DFT results

RPBE gives diffusion of the interstitial C along the coincidence interface of Al3Sc(111) with N-terminated wurtzite AlN(000-1) (near-coincidence 4:13 cell, rotated through 13.9°, AlN layer under 3.2% and 3.2% in-plane strain) (remark: the same calculation in r2SCAN missed its lab check; an idealized interface) a defect segregation energy, E_seg, from the Al₃Sc bulk to the boundary (negative for attraction) of -1.09 eV.